Computed values

## tetragonal NpAsTe (P4/nmm, No. 129)
CHGNet 0.3.0 (machine-learned potential) results
volume: 24.7 Å³/atom

## rhombohedral CuKRb2Cs2Sb2 (R-3m, No. 166)
DSH results
theoretical band gap: 1.62 eV